the reaction RhO(CH2CHCHCH2)* → RhO* + CH2CHCHCH2* on Rh(111) | rev-vdW-DF2 (remark: close to its periodic image, so may depend on the cell's size) | Rh-C separation at the saddle point for the dissociating bond 3.09 angstrom | ν‡ (magnitude of the imaginary frequency, fixed slab) 121 cm^-1 | transition-state net Bader charge of the adsorbate -0.66 e | zero-point energy correction to the forward activation energy -0.04 eV